Computed values

| crystal | symmetry | case | measured | functional | remark | electron-phonon coupling constant λ | electrons' mean free path at 300 K [nm] |
|---|---|---|---|---|---|---|---|
| MgHfZn2 | Fm-3m | on the lattice of MgTiZn2 | - | GGA-PBEsol | - | 0.174 | 17.91 |
| MgZrPdAl | F-43m | cell parameters taken from MgZrPdZn | - | GGA-PBEsol | - | 0.742 | 2.783 |
| TiRu2AgAl2 | Cmmm | - | - | r²SCAN | - | 0.340 | 7.007 |
| TaMo2Si6 | C222 | - | - | r²SCAN | - | 0.301 | 6.453 |
| RuIr3 | Cmmm | - | - | GGA-PBEsol | - | 0.430 | 7.932 |
| MgZrNi2 | Fm-3m | - | - | r²SCAN | - | 0.424 | 5.210 |
| MgY2Al | Fm-3m | - | - | r²SCAN | - | 0.216 | 7.409 |
| KSrMg4 | F-43m | - | - | r²SCAN | - | 0.380 | 8.570 |
| hafnium monosilicide | Cmcm | cell parameters taken from TiSi | - | GGA-PBEsol | - | 0.132 | 30.26 |
| ScWB2 | Amm2 | - | - | r²SCAN | - | 0.350 | 8.600 |
| NbNi2 | Cmcm | - | - | r²SCAN | - | 0.366 | 6.886 |
| ZrTiMoPd | F-43m | - | - | r²SCAN | - | 0.116 | 15.70 |
| bcc lithium | - | - | Li (phase not stated): electron–phonon coupling constant 0.4 (recommended thermodynamic lambda) | GGA-PBEsol | - | 0.466 | 11.26 |
| La2PdZn | Amm2 | - | - | r²SCAN | - | 0.821 | 1.999 |
| Cu5Sn | F-43m | - | - | r²SCAN | - | 0.684 | 5.851 |
| TiTa2Sb | Ama2 | - | - | r²SCAN | doubtful | 1.089 | 1.373 |